Calculated properties

ordered Hf0.5Zr0.5O2 (space group Cmmm), substitutional Rh impurity at the Hf site | r²SCAN | Bader charge on Rh for defect charge state q = -3: 0.80 e | Bader charge on Rh for defect charge state q = -5: -0.16 e